Simulation summary

Formula  Space group  Case  Theory  Remark  Result
3C-SiC  F-43m  Zn on Si's site, in its lowest form at each charge  DD-r²SCAN  not checked against measurements  defect relaxation volume for q = 0 5.1 Å3; rate of change of formation energy with (001) in-plane biaxial tensile strain at charge 0 -101 meV/%; strain derivative of the defect formation energy for uniaxial stress along [110] (tensile strain positive), charge state 0, minimum over defect orientations -65 meV/%; strain derivative of the defect formation energy for uniaxial stress along [110] (tensile strain positive), charge state 0, maximum over defect orientations -43 meV/%
sapphire (aluminum oxide)  -  nickel substituting for aluminum, in its lowest form at each charge  r²SCAN  not checked against measurements  defect relaxation volume for q = 0 1.5 Å3
fcc Ir  Fm-3m  Sn on Ir's site  RPBE  the same calculation in PBEsol missed its lab check  Ω_rel 5.3 Å3; slope of the defect formation energy versus biaxial strain in the (111) plane (tensile positive) -164 meV/%; formation energy change per unit tensile strain under [100] uniaxial stress -49 meV/%
bcc molybdenum  -  rhenium–vacancy pair, in the lowest form on its migration path  RPBE  a rival form or path lies close; the same calculation in PBEsol missed its lab check  Ω_rel -6.6 Å3
Al3Sc  Pm-3m  Cl on Sc's site  r²SCAN  -  relaxation volume in a 216-site supercell 5.8 Å3; distance from the point-defect atom to the closest aluminum atom 2.86 Å; Bader charge of the Cl defect atom -1.07 e
zinc-blende ZnS  F-43m  interstitial H, in its lowest form at each charge  r²SCAN  not checked against measurements  relaxation volume ΔV_rel of the -1 charge state, Fermi energy at the valence band edge 3.5 Å3; relaxation volume ΔV_rel of the -1 charge state, Fermi energy at the conduction band edge -5.9 Å3; min. slope of formation energy vs. (001) biaxial tensile strain across orientational variants of the defect, q = -1, EF = VBM -16 meV/%; maximum dE_f/dε over defect orientations for biaxial tensile strain in the (001) plane, q = -1, EF at the VBM -9 meV/%; lowest slope of formation energy vs. tensile strain among defect orientations, uniaxial stress along [110], charge -1, Fermi level at the valence band maximum -18 meV/%; max ∂E_form/∂ε for [110] uniaxial stress, tension positive, maximum taken over orientations, charge state q = -1, εF = VBM 9 meV/%
AlCu  #12  cobalt substituting for copper, the 4i Cu site whose nearest neighbor is Al at 2.49 Å, cell with β = 125°  r²SCAN  -  relaxation volume in a 240-site supercell -2.6 Å3; distance from the point-defect atom to the closest aluminum atom 2.40 Å; off-centre displacement of the Co defect atom from its site 0.10 Å; Bader charge of the Co defect atom -2.55 e
HfN (hafnium nitride)  #225  interstitial hydrogen, most stable site, H next to 4 Hf and 4 N  r²SCAN  rough, from a coarse k-mesh  Ω_rel 3.1 Å3
fluorite-type nickel disilicide  -  lithium substituting for nickel  GGA-PBEsol  not checked against measurements  Ω_rel 4.1 Å3; slope of the defect formation energy versus biaxial strain in the (001) plane (tensile positive) -23 meV/%; formation energy change per unit tensile strain under [100] uniaxial stress -7 meV/%
CuAu-type As₂GaIn  -  complex of silicon substituting for gallium and a missing indium atom, an ordered alloy, in its lowest form at each charge  HSE  not checked against measurements  defect relaxation volume for q = 0 -27.3 Å3; rate of change of formation energy with (001) in-plane biaxial tensile strain at charge 0 211 meV/%; lower limit over orientations of the formation energy vs. tensile strain slope, [100] uniaxial stress in the tetragonal setting, charge 0 88 meV/%; max ∂E_form/∂ε for uniaxial stress along tetragonal [100], tension positive, maximum taken over orientations, charge state q = 0 118 meV/%
Mo₃Si (trimolybdenum silicide)  #223  germanium substituting for molybdenum  r²SCAN  -  relaxation volume in a 216-site supercell 1.5 Å3; distance from the point-defect atom to the closest molybdenum atom 2.40 Å; Bader charge of the Ge defect atom -0.12 e
W (tungsten)  #229  substitutional cobalt atom  r²SCAN  -  relaxation volume in a 216-site supercell -3.5 Å3; distance from the point-defect atom to the closest tungsten atom 2.74 Å; Bader charge of the Co defect atom -0.10 e; μ_Co of the defect atom (local, > 0 if aligned with the cell moment) 1.88 μB